DFT results

compound  system  functional  remark  total energy of the corresponding bulk phase relative to the bulk m-phase (P21/c) [meV per cation]
free-standing Hf₀.₅Zr₀.₅O₂ slab (parent phase: non-polar orthorhombic Pbcn, orientation: (011), cation layers: 5)  indices defined for lattice constants 4.9, 5.7, 5.2 Å, hafnium and zirconium occupying alternate planes, nothing adsorbed  PBEsol on r2SCAN+rVV10 geometries  not checked against measurements  146.2
isolated HfO₂(100) slab of 7 cation layers cleaved from the bulk polar orthorhombic Pmn21 phase  Miller indices referred to a 3.4 × 5.1 × 3.8 Å cell, clean surface  HSE06 on r2SCAN+rVV10 geometries  not checked against measurements  135.6
unsupported 3-cation-layer ZrO₂ (111) slab cleaved from the cubic Fm-3m phase  clean slab with symmetry constraints  r2SCAN on r2SCAN+rVV10 geometries  not checked against measurements  167.6